First-principles data

r²SCAN gives Hf₃Zr₂TaN₆ (C2/m, no. 12) a CIELAB lightness of 95, a color coordinate a* of -1, a b* value of 6 and a CIELAB chroma C* of 6.